Formula, Space group, Functional, Result
NbOIBrCl, C2, r2SCAN+rVV10, electron density of states mass 7.9 m_e; effective density of conduction states at 300 K 5.6e+20 per cm³; distance to the next conduction band 0.03 eV; hole mass 3.0 m_e; hole density of states mass 6.0 m_e; effective density of valence states at 300 K 3.7e+20 per cm³
Mg2(AsO4)F, Cc, r2SCAN + spin-orbit coupling, valence spin splitting 0.00 meV; conduction spin splitting 0.00 meV